crystal; space group; system; theory; orientationally averaged effective hole mass (harmonic average) [m_0]; mean in-plane stress σ∥ (positive = tensile) [GPa]
mercury zinc telluride (HgZn7Te8); Pm, no. 6; under biaxial strain of +3% in the (010) plane; r2SCAN; 0.220; 2.624